formula  symmetry  system  method  theoretical energy gap [eV]
Pt3Ag2  P-3m1  (0001) surface, 11.8 Å film  SOGGA  0.00
Pd6InSb  I4/mmm  -  HSE06  0.00
Ti2MoAl3  Cmmm  (100) surface, 4.1 Å film  HSE06  0.00
Sn6Ru4Sc  I-42m  (100) slab, 10.2 Å film  LDA  0.00